Simulation summary

We ran MACE-MPA-0 (machine-learned potential) on Cr$_{8}$Hf$_{2}$TaW (space group P$\bar{4}$m2, No. 115) and found that its formation energy is -0.08 eV per atom.
We ran r2SCAN+D3(BJ) on NiPt$_{3}$S$_{8}$ (space group R$\bar{3}$m, No. 166) and found that its formation energy is -0.46 eV per atom.
We ran r2SCAN-L on Br$_{6}$GeSr (space group Fm$\bar{3}$m, No. 225) and found that its formation energy is -1.09 eV per atom.
When Mo$_{3}$V$_{2}$W$_{2}$ (space group C2/m, No. 12) is calculated with LAK (remark: doubtful: it includes the strain energy of another functional's geometry), the formation energy is -0.08 eV per atom.
When BiC$_{2}$GaSc$_{4}$ (space group P$\bar{6}$m2, No. 187) is calculated with DFT-PBEsol, the formation energy is -0.66 eV per atom.
When Ge6H22N2O6P2 (space group P21/c) is calculated with r2SCAN+rVV10 (remark: doubtful: it includes the strain energy of another functional's geometry), the formation energy is -0.53 eV per atom.
When AuPd$_{4}$ (space group I4/mmm, No. 139) is calculated with DFT-HSE06 (remark: doubtful: it relaxed to a cell whose proportions differ from the given one's by over 8%), the formation energy is -0.04 eV per atom.
When HgPb$_{3}$S$_{3}$Se (space group R3m, No. 160) is calculated with LAK (remark: doubtful: it includes the strain energy of another functional's geometry), the formation energy is -0.48 eV per atom.
When Au3Ga (space group R3) is calculated with optB88-vdW (remark: doubtful: it includes the strain energy of another functional's geometry), the formation energy is -0.01 eV per atom.
We ran LAK on Ni$_{2}$Sn$_{2}$VY (space group R3m, No. 160) (remark: doubtful: it includes the strain energy of another functional's geometry) and found that its formation energy is -0.29 eV per atom.
We ran HSE06+D3(BJ) on C$_{2}$CdN$_{2}$Se$_{2}$ (space group P2$_{1}$/c, No. 14) and found that its formation energy is 0.28 eV per atom.
When CGaMnV (space group P$\bar{3}$m1, No. 164) is calculated with DFT-HSE06 (remark: doubtful: it includes the strain energy of another functional's geometry), the formation energy is -0.24 eV per atom.
We ran MS-PBEl on AlAuHfPd (space group F$\bar{4}$3m, No. 216) and found that its formation energy is -0.77 eV per atom.
We ran SevenNet-0 (machine-learned potential) on Co$_{5}$Ru$_{2}$ (space group C2/m, No. 12) and found that its formation energy is 0.08 eV per atom.
We ran DFT-PBEsol on Au$_{5}$Pt (space group P2/m, No. 10) and found that its formation energy is 0.02 eV per atom.
We ran PET-OMat-S (machine-learned potential) on Cu$_{5}$W (space group P$\bar{6}$2m, No. 189) and found that its formation energy is 0.27 eV per atom.